P63/mmc NiSb(10-11) on P4/mmm Ba2Nb5O9(001) was studied in r²SCAN+rVV10, where its work of separation equals 1.46 J/m², its shortest distance across equals 1.89 Å and its contact potential equals 1.30 eV. Within r²SCAN+rVV10, R3m BaTiO3(11-20) on I-42d ZnGeAs2(110) is found to have a work of separation of 1.06 J/m², a shortest distance across of 1.88 Å and an interface dipole of -1.74 eV. I4₁md NbP (101) grown on Imma BaPbO₃ (001) was studied in r²SCAN+rVV10 (remark: this method failed a lab check: work of separation), where its work of separation equals 4.24 J/m². Within r²SCAN+rVV10, P6₃/mmc Ti₂GaC (0001) grown on P6₃/mmc Hf (0001) is found to have a work of separation of 4.28 J/m², a shortest distance across of 2.94 Å and a contact potential of 0.0225 eV. Fm-3m MgO (100) grown on P4/nmm PrOBr (001) was studied in r²SCAN+rVV10, where its work of separation equals 0.290 J/m², its shortest distance across equals 3.08 Å and its interface dipole equals 0.199 eV. Within r²SCAN+rVV10, F-43m GaSb (110) grown on R-3c AlF₃ (11-20) is found to have a work of separation of 0.429 J/m², a shortest distance across of 2.01 Å and an interface dipole of -1.65 eV. P6₃/mmc NbSe₂ (0001) grown on Pnnm RuSb₂ (110) was studied in r²SCAN+rVV10 (remark: this method failed a lab check: work of separation), where its work of separation equals 0.605 J/m². Within r²SCAN+rVV10, P6₃/mmc InGaO₃ (0001) grown on Pnma K₂SO₄ (100) is found to have a work of separation of 0.581 J/m², a shortest distance across of 1.95 Å and an interface dipole of 1.55 eV. Fm-3m NdS (100) grown on P4₂/mnm SnO₂ (110) was studied in r²SCAN+rVV10 (remark: this method failed a lab check: work of separation), where its work of separation equals 2.14 J/m². Within r²SCAN+rVV10, Fm-3m Mg₂Si (110) grown on F-43m BN (110) is found to have a work of separation of 0.796 J/m², a shortest distance across of 2.14 Å and an interface dipole of -1.13 eV. Fm-3m Pt (100) grown on Pnma TiB (001) was studied in r²SCAN+rVV10, where its work of separation equals 5.92 J/m², its shortest distance across equals 2.13 Å and its contact potential equals 2.26 eV. Fm-3m Rh (110) grown on Im-3m W (110) was studied in r²SCAN+rVV10, where its work of separation equals 5.58 J/m², its shortest distance across equals 2.49 Å and its contact potential equals -0.450 eV.